Simulation summary

Ba2KO9Ru2Sr in P63/mmc; DFT-r2SCAN; magnetic moment 0.0 μB/atom
GeNb6O16 in C2/c; DFT-r2SCAN; magnetic moment 0.0 μB/atom
HfO8Te3 in Ia-3; DFT-HSE06; magnetic moment 0.0 μB/atom
lithium copper iodide (LiCu3I4) in Pnma; HSE06+D3; magnetic moment 0.0 μB/atom
BaCaLi3N4P in P21; DFT-r2SCAN; magnetic moment 0.0 μB/atom
ordered Sr1.5Ca0.5Pt in C2/m; DFT-r2SCAN; magnetic moment 0.0 μB/atom
sodium neodymium cobalt silicide (NaNd2Co2Si2) in I4/mmm; r2SCAN+rVV10 (remark: 4f moments left out; the magnetic order is undecided); magnetic moment 0.2 μB/atom
PbSn2GeTe4 in R3m; r2SCAN+rVV10; magnetic moment 0.0 μB/atom